DFT results

According to PBEsol, Fe_Hf in monoclinic hafnia (defect charge -1, spin magnetic moment 5 μB) has a distance from Fe to O (the 7th nearest O) of 2.37 Å and a stretching force constant between Fe and O (the 7th nearest O) of -1.7 eV/Å².

According to PBEsol, Fe_In in ZnInGaO₄ (indium gallium zinc oxide) in R3m (ordered model, q = +2, spin moment 3 μB) (remark: its small supercell probably lowers the symmetry) has a distance from Fe to O (the 6th nearest O) of 1.96 Å and a stretching force constant between Fe and O (the 6th nearest O) of 1.5 eV/Å².

According to PBEsol, Feᵢ in rutile tin dioxide (defect charge +3, spin magnetic moment 5 μB) has a distance from Fe to O (the 2 nearest O) of 1.89 Å and a distance from Fe to O (the 3rd to 6th nearest O) of 2.10 Å.

According to r2SCAN, Fe_Ga in corundum-type gallium(III) oxide (charge q = 0, 2S = 5) has a distance from Fe to O (the 3 nearest O) of 1.94 Å, a stretching force constant between Fe and O (the 3 nearest O) of 6.7 eV/Å², a distance from Fe to O (the 4th to 6th nearest O) of 2.12 Å and a stretching force constant between Fe and O (the 4th to 6th nearest O) of 1.6 eV/Å².

At the PBEsol level, Fe on Mg's site in MgO in Fm-3m (charge +1, 5 unpaired electrons) shows a distance from Fe to O (the 6 nearest O) of 2.06 Å and a stretching force constant between Fe and O (the 6 nearest O) of 1.8 eV/Å².

At the HSE06 level, Fe_In in c-indium(III) oxide (In site with S₆ symmetry, neutral charge state, 5 unpaired electrons) shows a distance from Fe to O (the 6 nearest O) of 2.08 Å and a stretching force constant between Fe and O (the 6 nearest O) of 1.2 eV/Å².

At the r2SCAN level, Feᵢ in corundum (aluminum oxide) (charge state +2) shows a distance from Fe to O (the 6 nearest O) of 1.95 Å, a stretching force constant between Fe and O (the 6 nearest O) of 11.1 eV/Å², a distance from Fe to Al (the 2 nearest Al) of 2.22 Å and a stretching force constant between Fe and Al (the 2 nearest Al) of 10.0 eV/Å².